We ran TASK on C on Si's site with added H near the interface of SiO2 on the polar faces of 4H-SiC (5.8 Å into the 4H-SiC from interface 1, the Si face, (0001), of 4H-SiC against SiO2) (remark: one site in one model; shallow levels aren't counted; the passivant doesn't stay bonded at the defect) and found that its stable charge with the Fermi level at the VBM of 4H-SiC is 1 e and its stable charge with the Fermi level at the CBM of 4H-SiC is -1 e.

When an O vacancy near the interface of Al2O3 on 4H-SiC(0001) (5.4 Å into the amorphous Al2O3 from interface 1, the Si face, (0001), of 4H-SiC against Al2O3, at a site bonded to 3 Al) is calculated with HSE06 hybrid DFT (remark: one site in one model; shallow levels aren't counted; includes a wider rearrangement of the stack; a lower structure may be missing), the stable charge with the Fermi level at the VBM of 4H-SiC is 2 e and the stable charge with the Fermi level at the CBM of 4H-SiC is 0.00 e.